| Formula | Symmetry | Case | Functional | Result |
|---|---|---|---|---|
| Br6PbRb4 | R-3c | gallium-on-lead substitution, 1/4 substitution | PBE0 | calculated largest E_g near the Fermi energy 2.236 eV; calculated electronic gap between occupied and empty levels 1.749 eV; cell spin magnetic moment 1 Bohr magnetons; max. atomic spin moment m_s 0.388 Bohr magnetons |
| ordered CaSe0.8Te0.2 | I4/m | neutral interstitial selenium, supercell of 30 atoms | GGA-PBEsol | calculated largest E_g near the Fermi energy 1.949 eV; calculated electronic gap between occupied and empty levels 1.949 eV |